First-principles data

Formula & System & Functional & Remark & Result \\
\hline
amorphous InGaZnO_x (In/Ga/Zn molar ratio 3/1/2) & O atom (of those within 4 Å) whose 1s level changes most at an O vacancy holding one H (charge +1) & LAK on r²SCAN geometries & such values missed their lab check; a learned potential made the glass; some sites aren't minima in HSE06; some sites include a lasting rearrangement of the glass & mean magnitude of the ¹⁷O quadrupolar coupling constant C_Q over 21 sites 3.66 MHz; lower end of the range of ¹⁷O C_Q magnitudes across 21 sites 1.16 MHz; ¹⁷O C_Q magnitude (max of 21 sites) 5.20 MHz; site-to-site variation in the absolute ¹⁷O quadrupole coupling constant C_Q (1σ, 21 sites) 1.00 MHz \\
β-Si3N4(0001) functionalized with NH2 at 6.0/nm² and NH at 6.0/nm² & band of the Si-N stretch of NH2 bonded to Si (mixed with the motion of the slab's own bonds; the lower in wavenumber of 2 such; one mode per cell) at the reacting site after the step N-H* + Hf(NEtMe)4 → N-Hf(NEtMe)3* + HNEtMe, 1.5 nm² cell & DFT-PBEsol & not checked against measurements; the product may have lower forms; less sure, as it couples to atoms that were held; rough, from few k-points & integrated IR absorption intensity per cell, summed over both in-plane polarisations 61 km/mol \\
(110) MgO/ZnO superlattice in the rock-salt structure & 1 and 1 cation planes in turn, stress-free, space group P4/mmm, pseudocubic axes a ≤ b & r²SCAN+rVV10 & not checked against measurements & lattice parameter a 4.229 angstrom; cell parameter along the b axis 4.229 angstrom; c-axis length 4.223 angstrom; cell volume per formula unit 18.88 Å3 \\
sinoite (disilicon dinitride oxide) & Al–N complex (Al_Si–N_O), charge 0, spin 1, about C1 symmetry, nucleus: O with 2 Si at 1.62 to 1.63 Å, 5.16 Å from the atom with the most spin & PBEsol on HSE06 geometries & - & ¹⁷O hyperfine coupling (Axx + Ayy + Azz)/3 -1.88 MHz; axial component of the ¹⁷O hyperfine tensor, (A∥ − A_iso)/2 -0.40 MHz; ¹⁷O quadrupole coupling constant -4.97 MHz; Voronoi atomic spin population ρ 0.005 electrons \\
OH⁻-induced Si–Si cleavage of Si(SiH3)F2-SiH3 in water (cluster model for Si) & 6 further explicit waters, etchant at 1 mol/L, associative path & B3LYP-D4/C-PCM & this method missed its lab check; the vibrations don't confirm a saddle & Gibbs energy change at 25 °C on going from the structure at the foot of the ωB97M-V barrier to the one at its top 51.1 kJ mol⁻¹ \\
surface reaction SiI2OH(a) → SiIOH(a) + I(a) on the Si termination of hexagonal MoSi2(10-11) & - & rev-vdW-DF2 & not checked against measurements; the surface itself rearranges & ΔE_rxn (species adsorbed separately) -0.66 eV \\
the gas-phase ligand exchange SiH2I2 + SiH(CH3)3 → SiH3I + SiI(CH3)3 & - & ωB97M-V//ωB97X-D3(BJ) & not checked against measurements; part of the path wasn't followed, so the barrier may be higher & enthalpy barrier at 298 K with respect to the free reactants on the singlet potential energy surface 132.9 kJ mol⁻¹ \\
amorphous HfO2 bearing 6.7 OH groups per square nanometer & F atom (bonded to C) of intact adsorbed CF2, coverage 0.84 per nm² & r²SCAN ΔSCF on r²SCAN+rVV10 geometries & its lab check passed, but had no case like this; one small patch, and a learned potential made the glass; partly dissociated, with a bond stretched by over 18%; at best metastable, as a reacted form is lower; a bond of the surface opens & F 1s BE (vs. E_vac of the adsorbate-free surface, one-point calibration to experiment) 690.69 eV \\
α-cristobalite SiO2(101) slab carrying 4.9 NH2 per nm² of surface & surface N atom (bonded to H and Si, and to Sn of the adsorbate; donating an H bond to N; level with the adsorbate-free surface's top heavy atom) beside the adsorbed product of the step N-H* + Sn(NMe2)4 → N-Sn(NMe2)3* + HNMe2, coverage 0.61 per nm² & r²SCAN ΔSCF on r²SCAN+rVV10 geometries & its lab check passed, but had no case like this; one of several forms of this termination; the surface is metastable, as it has a lower form; the product may have lower forms & N 1s BE (vs. E_vac of the adsorbate-free surface, one-point calibration to experiment) 401.79 eV \\
BAs (F-43m) with 3.12% of the As atoms replaced by Se (1.1×10²¹ cm⁻³) & periodic array of neutral dopants, at the undoped r2SCAN lattice, no spin-orbit coupling & DFT-r2SCAN & the same calculation in HSE06 missed its lab check & computed band gap change of the undoped host at the same electron concentration in a jellium background -0.010 eV; conductivity effective mass of the undoped host with an equal electron concentration in jellium 0.372 m0; Drude plasma frequency of the pristine host with the same electron concentration and a uniform compensating background 2.06 eV \\
beta-Ga2O3 (010) (clean surface) & surface Ga atom (bonded to 4 O, and to Cl of the adsorbate; 0.3 Å below the adsorbate-free surface's top heavy atom) beside reacted ZrCl4 (split into Cl3Zr (on Ga and O) and Cl (on Ga)), coverage 0.73 per nm² & r²SCAN ΔSCF on r²SCAN+rVV10 geometries & its lab check passed, but had no case like this; the surface is metastable, as it has a lower form; other products may be lower & Ga 2p3/2 chemical shift referenced to the substrate's own Ga 2p3/2 line 0.13 eV; initial-state contribution to the Ga 2p3/2 core-level shift relative to the substrate peak 0.19 eV; ΔBE_final(Ga 2p3/2) vs. substrate peak -0.06 eV \\
gas-phase formation of Nb(NH2NH)(CH3)2Cl2 and CH4 from Nb(CH3)3Cl2 and N2H4 by protonolysis & - & r²SCAN-D4//ωB97X-D3(BJ) & the same calculation in ωB97M-V missed its lab check on transition metals' reaction enthalpies & molar reaction enthalpy ΔrH at T = 298 K -163.1 kJ mol⁻¹ \\
reaction of ReCl5 with Si2H6 to form Re(SiH3)Cl4 and SiH3Cl in the gas phase & - & PBE0-D3(BJ)//ωB97X-D3(BJ) (ωB97X-V for some structures) & not checked against measurements; a lower saddle may exist; part of the path wasn't followed, so the barrier may be higher; strong spin-orbit coupling is left out & transition-state enthalpy at 298 K relative to the separated reactants, triplet path 66.2 kJ mol⁻¹ \\
diffusion of the Si vacancy along the coincidence interface of B20 CoSi(001) with N-terminated TiN(111) & matched at 6:15 surface cells, rotated by 0°, TiN strained by 1.5% and -2.4% & DFT-r2SCAN & this method missed its lab check; an idealized interface; the host has moments that may be an artifact; not relaxed in its magnetic state; r2SCAN probably overstates its magnetism; the interface was relaxed in a higher electronic state & E_segr vs the same defect in bulk CoSi (<0 = bound) -1.14 eV \\
GaAs (F-43m) with P on 3.12% of the As sites (6.9×10²⁰ cm⁻³) & periodic array of neutral dopants, at the undoped r2SCAN lattice, no spin-orbit coupling & HSE06 on r²SCAN geometries & not checked against measurements & number of free carriers per dopant atom in the host bands 0.00; computed forbidden energy gap of the dopant-free host 1.304 eV; computed gap between occupied and unoccupied bands of the doped supercell at the sampled k-points 1.313 eV \\
amorphous gallium-zinc oxide (2:1 Ga:Zn) & O atom (bonded to 2 Ga and 1 Zn; 3.40 Å from the defect) at an O vacancy holding one H (charge +1; as H on metal; the missing O was bonded to 2 Ga and 1 Zn; nearest metals Ga at 1.7 Å, Zn at 1.8 Å, Ga at 3.0 Å, Zn at 3.3 Å and Ga at 3.5 Å) & DFT-r2SCAN & such values missed their lab check; a learned potential made the glass & C_Q(¹⁷O) 5.59 MHz; quadrupolar asymmetry parameter ηQ 0.81 \\